Computed values

Within HSE06 + transition-state theory with r2SCAN prefactors, O_i in a melt-quenched a-InGaZnO4 model, dT/dt = -270 K/ps during the quench (per-site values, averaged) (remark: a learned potential made the glass; not checked against measurements; it may sooner change its charge at most sites; a lower hop is often missed) is found to have a log10 ν for the lowest-barrier O–O bond handover to another pair of O, ν in s⁻¹, q = 0, at 100 °C of -6.0, a log10 ν for the lowest-barrier O–O bond handover to another pair of O, ν in s⁻¹, q = 0, at 250 °C of -0.6 and a log10 ν for the lowest-barrier O–O bond handover to another pair of O, ν in s⁻¹, q = 0, at 400 °C of 2.5.